Crystal; Symmetry; Case; Theory; Remark; Result
monoclinic Sr₄CaSnS₆; C2/m; -; PBEsol+D3; doubtful: it includes the strain energy of another functional's geometry; formation energy -2.11 eV per atom
trigonal Ta₃Co₇FeAl; P3m1; -; GGA-PBEsol; -; net magnetic moment 0.22 μB per atom
monoclinic Ta₈Nb₂Pd; C2/m; -; r²SCAN; -; volume 17.7 Å³ per atom
trigonal VHf₂Pt₂S₁₀; P3̄m1; -; r²SCAN+rVV10; doubtful: it includes the strain energy of another functional's geometry; formation energy -1.15 eV per atom
rhombohedral Ga₅N₂PAs₂; R3m; -; PET-MAD-S 1.6 (machine-learned potential); without LO-TO splitting; highest zone-center phonon frequency 632 cm⁻¹
tetragonal Ba₃In₂O₆; I4/mmm; -2.4% biaxial (001) strain at constant perpendicular cell length; GGA-PBEsol; doubtful; reflectance at 589 nm 15.12 %
triclinic ScAu₃O₆; P1̄; -; MACE-MPA-0+D3(BJ) (machine-learned potential); doubtful; bulk modulus 94 GPa
monoclinic Ag₂Zn₂F₇; C2/m; -; GGA-PBEsol; -; bulk modulus 23 GPa
monoclinic Sc₂Fe₂CSn₂; C2/m; spins antiparallel between neighbouring (010) planes; r²SCAN; -; net magnetic moment 0.00 μB per atom
trigonal Cd₂Pb₃SnS₆; P3m1; at the lattice parameters of Mg₂Pb₃SnS₆; HSE; -; computed band gap 0.48 eV
tetragonal CdIn₂GeP₄; I4̄2m; at the lattice parameters of CdIn₂GeAs₄; HSE; -; computed smallest direct gap 0.809 eV
rhombohedral ZnAl₂SnO₆; R3; R3-type order, 77% pairs of dissimilar atoms; HSE; -; "density 5.637 g/cm³; mean distance to the nearest neighbour 1.914 Å; lattice constant a 5.034 Å; lattice constant c 26.90 Å"
tetragonal Mn₂IrCo₂PdGa₂; P4̄m2; at p = 4 GPa; DFT-LDA; -; net magnetic moment 1.11 μB per atom
monoclinic PdPbS₄; P2/m; -; LDA (VWN); -; density of states within about 0.2 eV of the Fermi level 0.352 states/eV per atom
tetragonal Ca₆SiGeO₂; P4/mmm; -; GGA-PBEsol; -; bulk modulus 64 GPa
monoclinic VZnCd₂Sn₃; C2/m; -; SevenNet-l3i5 (machine-learned potential); "not the ground state; doubtful: it relaxed to a cell whose proportions differ from the given one's by over 8%"; formation energy 0.16 eV per atom